Calculated properties

compound; symmetry; system; theory; remark; result
CaMgGe; #62; (001) face, slab thickness = 8.3 Å; HSE06; -; surface energy 0.9 J/m2
RhIn5; #51; substitutional Sn on the In site (site 1 of 4), substitution level 1/20; r2SCAN; -; substitution energy 0.2 eV
CuAu23Si4; #139; -; r2SCAN; -; "lattice constant a 8.365 Å; lattice constant c 13.96 Å"
BaPd2P4; #139; (100) face, slab thickness = 13.6 Å; HSE06; -; computed band gap 0.0 eV
TiMo3Se7Te; #1; substitutional Cl on the Se site (site 3 of 7), substitution level 1/14; r2SCAN+rVV10+SOC; doubtful: it includes the strain energy of another functional's geometry; substitution energy 0.0 eV
Zr2TaSe5Te; #8; -; rVV10; -; bulk modulus 35 GPa
Fe5Co; #164; substitutional Zn on the Co site, 25% Zn doping; PBEsol; doubtful: it relaxed to a cell whose proportions differ from the given one's by over 8%; "density of states within about 0.4 eV of the Fermi level 1.340 states/eV per atom; spin polarisation near the Fermi level 0.72 %; net spin moment of the cell 1.336 μB; largest spin moment on one atom 0.917 μB"
In10Sn4Bi; #87; neutral In vacancy (10-fold site), 30-atom simulation cell, with respect to the elemental phases; HSE06; doubtful: it includes the strain energy of another functional's geometry; formation energy -0.2 eV
K2NbCl6; #164; (0001) face, slab thickness = 11.3 Å; r2SCAN; -; surface energy 0.1 J/m2
LaPd3In2; #194; -; BEEF-vdW; -; density of states within about 0.4 eV of the Fermi level 0.537 states/eV per atom
CaMg5As4; #164; -; HSE06; -; "computed widest gap near the Fermi level 1.612 eV; computed gap between filled and empty levels 1.612 eV"
Hf2Ta2V3C7; #160; substitutional Ti on the vanadium site (site 3 of 3), 11.1% Ti doping; r2SCAN; -; "lattice constant a 3.117 Å; lattice constant c 52.98 Å; mean distance from the doped site to its 6 nearest neighbours 2.171 Å; change in volume per atom 0.550 %"
PtNiF2; #166; (11-20) face, slab thickness = 7.0 Å; HSE06; doubtful: it includes the strain energy of another functional's geometry; surface energy 0.6 J/m2
GeSi6C; #160; (11-20) face, slab thickness = 7.4 Å; HSE06; -; ionization energy 5.2 eV
Ag2MnGeS4; #82; substitutional P on the S site, substitution level 1/16; r2SCAN+rVV10; -; "net spin moment of the cell 1 μB; largest spin moment on one atom 4.276 μB"
In6Al2P5Sb3; Pm; Ru substituting for In (site 5 of 6), 1 in 12; r2SCAN+rVV10; -; substitution energy 1.7 eV
Ti4Rh3Co; P4/mmm; -; r2SCAN; -; "lattice constant a 2.971 Å; lattice constant c 13.04 Å"
delafossite PdCoO2; -; substitutional Zr on the Pd site, substitution level 1/7; PBEsol; -; density of states within about 0.4 eV of the Fermi level 0.303 states/eV per atom
roquesite (CuInS2); -; substitutional Sr on the In site, substitution level 1/8; vdW-DF-cx; doubtful: it includes the strain energy of another functional's geometry; substitution energy -1.8 eV
Ta4AlC3 MAX phase; -; -; LAK; -; density of states within about 0.4 eV of the Fermi level 0.302 states/eV per atom
Sc3GeS2; #164; -; OFR2; -; formation energy -1.6 eV/atom
Hf5Sn4; P63/mcm; Bi substituting for Sn (8-fold site), 1 in 16; HSE06; doubtful: it includes the strain energy of another functional's geometry; substitution energy 0.6 eV
NiAuCu2Zn4; R-3m; neutral Au-on-Ni antisite, 32-atom cell, from the pure elements; SevenNet-0 (machine-learned potential); -; formation energy 0.2 eV
MoRu2Al; #123; -; HSE06; doubtful: it includes the strain energy of another functional's geometry; formation energy -0.5 eV/atom
IrNi; Pmmn; -; revTPSS; -; density of states within about 0.4 eV of the Fermi level 1.448 states/eV per atom
Hf2NbAl; #63; neutral Hf self-interstitial, 32-atom simulation cell, with respect to the elemental phases; PET-MAD-S 1.6 (machine-learned potential); -; formation energy 4.6 eV
CoCu5Al4; #12; (010) face, slab thickness = 4.0 Å; HSE06; -; work function 4.5 eV
CaPdNiP2; -; (100) thin film, ~8 Å thick, outermost Ca replaced by La; WC; -; computed band gap 0.0 eV
Hf2TiS5Se; -; neutral antisite Se on the S sublattice (site 2 of 5) in a sheet, 27-atom supercell; HSEsol; -; electron affinity 5.2 eV
Ru2Ir3Zn; P4/mmm; -; r2SCAN; -; "lattice constant a 2.711 Å; lattice constant c 11.32 Å; density 16.84 g/cm³; mean distance to the nearest neighbour 2.658 Å; shortest distance between two atoms 2.631 Å"
K2SnSe3; #2; neutral Sn vacancy, 36-atom supercell; PBEsol; -; "computed widest gap near the Fermi level 1.166 eV; computed gap between filled and empty levels 1.166 eV"
MgYAl; #157; substitutional Ga on the Al site (next to 3 Mg and 6 Y), substitution level 1/9; PET-MAD-S 1.6 (machine-learned potential); -; substitution energy -0.7 eV